First-principles data

InAlSe2 (space group Cc), (010) surface, 8.7 Å film; DFT (r2SCAN); calculated Eg: 2.3 eV
CaAl2Si2-type Mg2BaAs2, (11-20)-oriented surface, 6.7-Å-thick slab; DFT (PBEsol); calculated Eg: 0.7 eV
CdCa2O3 (space group P-3m1), (10-10)-oriented surface, 8.8-Å-thick slab; DFT (r2SCAN); calculated Eg: 1.1 eV
Fe8Sn (space group I4/mmm), (001) surface, 7.1 Å film; HISS; calculated Eg: 0.0 eV
cesium tribromide (CsBr3) (space group Pnma), (010)-oriented surface, 13.1-Å-thick slab; hybrid DFT (HSE06); calculated Eg: 3.5 eV
CrCu2S4 (space group P-42m); optPBE-vdW; calculated Eg: 0.2 eV
Tl4Hg2SeO (space group P2/m); hybrid DFT (HSE06); calculated Eg: 0.0 eV
C49 zirconium disilicide, (100)-oriented surface, 3.7-Å-thick slab; hybrid DFT (HSE06); calculated Eg: 0.0 eV [experiment: bulk ZrSi2 (Cmcm): band gap 0 eV (metallic, no gap)]